At the RPBE//r²SCAN+rVV10 level, the reaction HCl(g) → Cl(surface) + 1/2 H2(g) on Cl-covered Si(111) at 2.6 Cl atoms/nm², starting from the clean (2×2) reconstruction with adatoms and rest atoms (cell area 1.53 nm²) (remark: r2SCAN+rVV10 missed its lab check on metals; a rebuilt layer, which a real surface needn't reach) shows a coverage-averaged reaction energy, 0 → this coverage of -1.53 eV. At the RPBE//r²SCAN+rVV10 level, the reaction 1/2 I2(g) → I(surface) on ruthenium (101̄0) surface, bare before adsorption, with 13.1 × 10¹⁴ I atoms/cm² adsorbed (cell area 0.92 nm²) (remark: r2SCAN+rVV10 missed its lab check; a rebuilt layer, which a real surface needn't reach; its electronic state is in doubt; r2SCAN+rVV10's magnetism here may be an artefact) shows a coverage-averaged reaction energy, 0 → this coverage of -0.60 eV and an interval-averaged reaction energy (coverage from 8.7/nm² to the current coverage) of 0.63 eV. According to HSE06//r²SCAN+rVV10, the reaction H(surface) + 1/2 I2(g) → I(surface) + 1/2 H2(g) on I-substituted H/4H-SiC(0001̄) (one H atop each outermost C, 12.2 H per nm² replaced) (cell area 0.98 nm²) (remark: r2SCAN+rVV10 missed its lab check on metals; a rebuilt layer, which a real surface needn't reach; on the hexagonally stacked one of this polytype's two terraces) has a coverage-averaged reaction energy, 0 → this coverage of 1.98 eV. At the RPBE//r²SCAN+rVV10 level, the reaction HF(g) → HF(surface, split or whole) on hydroxylated monoclinic ZrO2(001), with 7.5 bridging OH per nm², after adsorbing 7.5 HF per nm² (1.07 nm² cell) (remark: not checked against measurements; a rebuilt layer, which a real surface needn't reach) shows a coverage-averaged reaction energy, 0 → this coverage of -0.72 eV and an interval-averaged reaction energy (coverage from 5.6/nm² to the current coverage) of -0.62 eV. At the rev-vdW-DF2//r²SCAN+rVV10 level, the reaction H(g) → H(surface) on Ge(110):H with one H on every top-layer Ge atom, plus 4.4 adsorbed H per nm² (cell area 1.36 nm²) (remark: r2SCAN+rVV10 missed its lab check on metals; a rebuilt layer, which a real surface needn't reach) shows a coverage-averaged reaction energy, 0 → this coverage of -2.23 eV. According to r²SCAN+rVV10, the reaction H2O(g) → O(surface) + H2(g) on diamond(111), with one H on each top C atom, after adsorbing 18.3 O per nm² (0.88 nm² cell) (remark: this method missed its lab check on metals) has a coverage-averaged reaction energy, 0 → this coverage of 0.97 eV. According to rev-vdW-DF2//r²SCAN+rVV10, the reaction H(g) → H(surface) on H-covered GaN(101̄0) at a coverage of 2.0 H atoms/nm², starting from the clean surface (cell area 0.99 nm²) (remark: not checked against measurements) has a coverage-averaged reaction energy, 0 → this coverage of -3.29 eV. According to r²SCAN+rVV10, the reaction HBr(g) → HBr(surface, split or whole) on initially bare β-Si3N4(10-10), after adsorbing 3.0 HBr per nm² (1.32 nm² cell) (remark: not checked against measurements; a rebuilt layer, which a real surface needn't reach) has a coverage-averaged reaction energy, 0 → this coverage of -4.22 eV and an interval-averaged reaction energy (coverage from 2.3/nm² to the current coverage) of -3.80 eV. According to RPBE//r²SCAN+rVV10, the reaction 1/2 O2(g) → O(surface) on silver (100) surface, bare before adsorption, with 12.0 × 10¹⁴ O atoms/cm² adsorbed (cell area 1.33 nm²) (remark: r2SCAN+rVV10 missed its lab check; a rebuilt layer, which a real surface needn't reach) has a coverage-averaged reaction energy, 0 → this coverage of -0.05 eV and an interval-averaged reaction energy (coverage from 9.0/nm² to the current coverage) of 0.34 eV. At the HSE06//r²SCAN+rVV10 level, the reaction HF(g) → F(surface) + 1/2 H2(g) on F-covered GaAs(110) at a coverage of 11.8 F atoms/nm², starting from the clean surface (cell area 1.35 nm²) (remark: r2SCAN+rVV10 missed its lab check on metals; a rebuilt layer, which a real surface needn't reach) shows a coverage-averaged reaction energy, 0 → this coverage of -0.43 eV. At the RPBE//r²SCAN+rVV10 level, the reaction O(surface) + F2(g) → 2 F(surface) + 1/2 O2(g) on TiO₂-terminated tetragonal SrTiO₃(001), initially bare, with 2.5 O per nm² each replaced by 2 F (cell area 1.21 nm²) (remark: not checked against measurements) shows a coverage-averaged reaction energy, 0 → this coverage of -5.14 eV. According to (RPA+rSE)@PBEsol//r²SCAN+rVV10, the reaction HCl(g) → HCl(surface, split or whole) on rearranged configuration of a-SiO₂ with surface OH after HCl adsorption at 0.7 molecules/nm² (cell area 1.45 nm²) (remark: not checked against measurements; a rebuilt layer, which a real surface needn't reach; one patch of a glass that a learned potential made) has a coverage-averaged reaction energy, 0 → this coverage of -0.56 eV.